PBEsol on rescaled r²SCAN geometries gives oxygen in an interstitial position in Mo3Al (space group Pm-3n, cubic) (P_H2O = P_H2 = 1 bar, solid solution only, compounds not considered) (remark: not checked against measurements) a log10 of the equilibrium concentration of dissolved O in atoms per host atom at 100 °C of -34.5, a log10 of the equilibrium concentration of dissolved O in atoms per host atom at 400 °C of -19.8 and a log10 of the equilibrium concentration of dissolved O in atoms per host atom at 800 °C of -12.8. ωB97X-D3(BJ) gives an intermediate of the gas-phase ligand exchange SnCl2 + BH3 → SnHCl + BH2Cl (singlet, with both the old and the new bonds) a d(B–Cl) for the bond formed by the reaction of 1.97 Å and a B-Cl MBO (bond formed on reaction) of 0.74. rev-vdW-DF2 gives the band of the rock of GeH3 bonded to Ge (2 modes per cell) at the reacting site before the step GeH3* → GeH* + H2(g) (at the two atoms of one dimer (Ge-GeH3 and Ge-H)) on (001) face of silicon (2×1 structure, rest of the surface covered with H) (lateral cell size 2.4 nm²) (remark: not checked against measurements) a per-cell infrared absorption intensity for light polarized normal to the surface of 1.3 km/mol. DFT-r2SCAN gives Si substituting for Ti at the metastable form of the coincidence interface of C54 TiSi2(001) with N-terminated wurtzite AlN(000-1) (a single antisite atom per 0.79 nm², 4:9 in-plane cell ratio, misoriented by 0.1°, AlN strained 2.5%/1.9%, shortest axis taken as a and longest as c) (remark: not checked against measurements; an idealized interface, with no sites tried inside the AlN; the clean interface may be only metastable; the conductor would break within itself first; includes a transfer of charge that parted faces wouldn't have) a free-surface segregation energy from a substitutional site in bulk TiSi2 (negative if bound) (antisite atom on the AlN fracture surface) of -6.75 eV. RPBE ΔSCF on r²SCAN+rVV10 geometries predicts that a surface Ru atom (bonded to H and 9 Ru; 1.2 Å below the adsorbate-free surface's top heavy atom; one of 2 alike) beside reacted SiH3Cl (split into ClHSi (on O and Ru) and 2 × H (on Ru)) on Ru(0001), with a quarter layer of O in hcp hollows (2×2) (coverage 0.99 per nm²) (remark: its lab check passed, but had no case like this; other products may be lower) has a Ru 3d5/2 core-level binding energy (CLBE, Fermi-level reference, aligned to one measured peak) of 279.56 eV and a ΔBE(Ru 3d5/2) vs. the substrate peak of -0.44 eV. HSE06 + Boltzmann transport with a constant mean free path predicts that V3CP (space group Cmcm) (r2SCAN structure, axes a < c < b) (remark: not checked against measurements) has a three-axis average of the transverse orbital MR at a field-mean free path product of 100 T nm of 1.2 %, a three-axis average of the transverse orbital MR at a field-mean free path product of 1000 T nm of 32 %, an orbital contribution to the longitudinal magnetoresistance at Bλ = 100 T nm, averaged over x, y and z of 0.54 % and an orbital contribution to the longitudinal magnetoresistance at Bλ = 1000 T nm, averaged over x, y and z of 12 %. r²SCAN+rVV10//rev-vdW-DF2 gives the reaction Ta((CH3)3CNH)N* → Ta((CH3)3CN)N* + H* on N-terminated ε-TaN(10-11) (remark: this method puts whole depositions too far uphill) an energy of reaction with all species adsorbed separately of -0.79 eV. LAK on r²SCAN geometries gives a Ga atom (bonded to 4 O; 2.35 Å from the defect) at interstitial H (charge -1; as a hydroxyl; nearest metals Ga at 2.3 Å, In at 2.4 Å, In at 2.6 Å, Zn at 2.7 Å and In at 2.7 Å) in amorphous In-Ga-Zn oxide (In:Ga:Zn = 4:1:1) (remark: such values missed their lab check; a learned potential made the glass; metals trap two of the electrons, and in HSE06 such forms are almost never as stable as charge +1) a C_Q (e²qQ/h) of ⁷¹Ga of -21.6 MHz. ωB97X-D3(BJ) gives gaseous CHI2⁻ (singlet, anion of: diiodomethyl radical) a harmonic wave number ν̃ of vibration 1 of 6 in order of increasing energy of 107 cm-1, a harmonic wave number ν̃ of vibration 2 of 6 in order of increasing energy of 420 cm-1, a harmonic wave number ν̃ of vibration 3 of 6 in order of increasing energy of 459 cm-1, a harmonic wave number ν̃ of vibration 4 of 6 in order of increasing energy of 918 cm-1, a harmonic wave number ν̃ of vibration 5 of 6 in order of increasing energy of 1118 cm-1 and a harmonic wave number ν̃ of vibration 6 of 6 in order of increasing energy of 3001 cm-1. DFT-r2SCAN gives Mg substitution for Si at the (112)[1-10] symmetric tilt GB in C11b-type MoSi2 (solute at its minimum-energy site, area per solute 0.82 nm²) a d_min(Mg-Si) at the Mg solute of 2.51 Å, a d_min(Mg-Mo) at the Mg solute of 2.72 Å, a net atomic charge of the Mg solute (Bader) of 1.59 e and a volume of the Voronoi polyhedron around the Mg solute of 17.0 Å³. RPBE//rev-vdW-DF2 predicts that SiCl3CH3* → SiCl2CH3* + Cl* on Ni(111) (remark: not checked against measurements) has an energy of reaction with all species adsorbed separately of -0.70 eV. transition-state theory on r²SCAN+rVV10 gives the reaction O-H* + Ru(cymene)(chd) → O-Ru(chd)(cymene·H)* (Ru(cymene)(chd) = (1,3-cyclohexadiene)(p-cymene)ruthenium) on amorphous TiO2 with 4.1 OH per nm² (1.46 nm² cell, gas at 10 Pa) (remark: this method missed its lab check on sticking probabilities; a lower path may exist; one patch of a glass that a learned potential made; the product can fall back, so it assumes a further step that takes 1 s; with estimated vibrations) a log10 of the net rate per site in s⁻¹ at 150 °C, ignoring competing reactions of -7.1, a log10 of the net rate per site in s⁻¹ at 250 °C, ignoring competing reactions of -8.8, a log10 of the net rate per site in s⁻¹ at 350 °C, ignoring competing reactions of -10.0 and a log10 of the net rate per site in s⁻¹ at 450 °C, ignoring competing reactions of -10.8. DFT-r2SCAN gives antisite silicon on the hafnium sublattice next to oxygen-site fluorine in zircon-type hafnium silicate (charge -1, C1 symmetry, atom: the defect's F, with 1 Si and 1 Hf as neighbours) an ωE (stiffest axis, all other atoms clamped) of 684 cm-1, a middle principal Einstein frequency of the atom with the rest of the lattice held fixed of 311 cm-1 and an Einstein wavenumber along the softest principal axis (all other atoms fixed) of 209 cm-1. ωB97X-D3(BJ) predicts that gaseous CpH has a dipole moment μ of 0.49 D. binary-encounter-Bethe (BEB) theory on Hartree-Fock orbitals with an ωB97M-V threshold gives gaseous 4-NCC6H4NH2 (name: 4-aminobenzonitrile) (remark: not checked against measurements) a ⟨σ_ion v⟩ for Maxwellian electrons at kT_e = 2 eV of 5.2e-16 m³/s, a ⟨σ_ion v⟩ for Maxwellian electrons at kT_e = 3 eV of 3.6e-15 m³/s, a ⟨σ_ion v⟩ for Maxwellian electrons at kT_e = 5 eV of 2.1e-14 m³/s and a ⟨σ_ion v⟩ for Maxwellian electrons at kT_e = 10 eV of 1.1e-13 m³/s. r²SCAN+rVV10 gives the reaction Hf-N + HF → Hf-F + H-N of one molecule with one Hf-N bond in vitreous Hf2Si2O5N2 (site selected as typical, Hf–N distance 2.21 Å, first shell of 5 O and 1 N for the attacked Hf, 1 Si and 3 Hf for the leaving N, Hf–N–neighbor angles 99°, 104°, 120°) (remark: this method missed its lab check on reaction energies; a learned potential made the glass; other bonds change too; the search is unsure in glasses with a metal; the molecule splits at another bond first; the attacked bond doesn't fully break) a product-state energy with the free molecule plus empty glass as the zero of energy (negative = more stable) of -0.72 eV.